Simulation summary

Formula	Space group	Case	Functional	Surface energy γ [J/m²]
Fe$_{13}$Ge$_3$(310) surface	Pm$\bar{3}$m, no. 221	-	DFT-r2SCAN	2.0
SmMoO$_4$Cl(100) surface	C2/m, no. 12	-	DFT-r2SCAN	0.5
MgAl$_2$SiN$_4$(120) surface	Pmn2$_1$, no. 31	-	DFT-r2SCAN	2.2
LiRuIn2	Fm-3m	(331) surface	r2SCAN+rVV10	1.2
SrCaYBiO$_6$(11$\bar{2}$) surface	P$\bar{1}$, no. 2	-	DFT-r2SCAN	1.2
Ni$_2$CoSe$_4$(001) surface	Cm, no. 8	-	r2SCAN+rVV10	0.8
Cu2GaAlTe2S2	C2	(20-1) surface	DFT-r2SCAN	0.5
CaAs$_2$O$_6$(11$\bar{2}$2) surface	P$\bar{3}$1m, no. 162	-	DFT-r2SCAN	0.9
CuCdGaS$_3$(51$\bar{2}$) surface	Cm, no. 8	-	r2SCAN+rVV10	0.7
Pd$_5$AlSb(100) surface	Pnma, no. 62	-	DFT-r2SCAN	1.3
ZrW$_7$(113) surface	P4/mmm, no. 123	-	DFT-r2SCAN	3.4
W$_2$Mo$_3$Si$_3$(010) surface	Ibam, no. 72	-	DFT-r2SCAN	2.5
Mn3Zn11	Immm	(021) surface	DFT-r2SCAN	1.1
ZrFe$_3$(01$\bar{1}$2) surface	R$\bar{3}$m, no. 166	-	DFT-r2SCAN	2.4
Ca$_2$MnZn$_2$As$_2$O$_2$(107) surface	I4/mmm, no. 139	-	DFT-r2SCAN	0.8
Ag$_2$Ga$_2$Te$_3$Se(210) surface	C2, no. 5	-	r2SCAN+rVV10	0.5